First-principles data

crystal	system	theory	remark	IR intensity per cell with the field normal to the surface [km/mol]
α-cristobalite SiO2(101) surface with 4.9 single silanol groups per nm²	band of the bend of OH bonded to Hf (the higher in wavenumber of 2 such; one mode per cell) at the reacting site after the step Hf-O-H* + SiMe3(NMe2) → Hf-O-SiMe3* + HNMe2 (earlier: HfCl4 binds at O-H and loses Cl as HCl, then H2O replaces the grafted group's Cl with OH, releasing HCl (three times)), 1.6 nm² supercell	rev-vdW-DF2	not checked against measurements; another conformer than in r2SCAN+rVV10; the product may have lower forms; less sure, as it couples to atoms that were held	6.5